With r2SCAN+rVV10, we obtain for SiHMe3 adsorbed on hydroxylated anatase TiO2(001), with 4.7 terminal OH per nm² (coverage 0.78 per nm², intact) (remark: the real surface's reconstruction is left out) a minimum nonbonded H(ads)···Ti(surf) distance of 2.85 Å. Calculations on B2H6/O-terminated TiN(111), O filling the next N layer, one in three O bearing H (coverage 1.08 per nm², intact) with r2SCAN+rVV10 (remark: an idealized termination) yield a minimum nonbonded H(ads)···Ti(surf) distance of 3.12 Å and a largest change in B-H bond length on adsorption of 0.006 Å.